Simulation summary

We ran r2SCAN+rVV10 on Pt (110) (Fm-3m) on a NdRhO3 (100) (Pnma) substrate and found that its minimum atom–atom distance between film and substrate is 1.97 Å and its potential step due to the interface dipole is 0.921 eV.
We ran r2SCAN+rVV10 with HSE06 band edges on the Bi (01-12) (R-3m)/P (010) (Cmce) interface (remark: this method failed a lab check: a barrier's change between two metals on one substrate) and found that its electron barrier height is 0.164 eV and its hole barrier height is 0.229 eV.
We ran r2SCAN+rVV10 on F-43m InP(100) on Pa-3 PtAs2(100) and found that its interface separation energy is 1.89 J m-2, its minimum atom–atom distance between film and substrate is 2.26 Å and its potential step due to the interface dipole is 0.451 eV.
When Pt (111) (Fm-3m) on a Zr2Si (001) (I4/mcm) substrate, coincidence cell 2 is calculated with r2SCAN+rVV10, the interface separation energy is 5.65 J m-2, the minimum atom–atom distance between film and substrate is 2.59 Å and the contact potential difference is 1.76 eV.